Computed values

PET-OMAD-S (machine-learned potential) run on ordered Mg0.5Cd0.25Zn0.25Te [I-4, No. 82] finished: GH = 13.91 GPa, Young's modulus E in the Hill approximation = 37.29 GPa, stiffness matrix element C11 = 50.56 GPa, stiffness matrix element C12 = 32.99 GPa, stiffness matrix element C13 = 33.31 GPa, stiffness matrix element C33 = 50.06 GPa
N12 run on Ga2In3B2N7 [R3m, No. 160] (remark: doubtful: it includes the strain energy of another functional's geometry) finished: formation energy from the elements = 0.10 eV/atom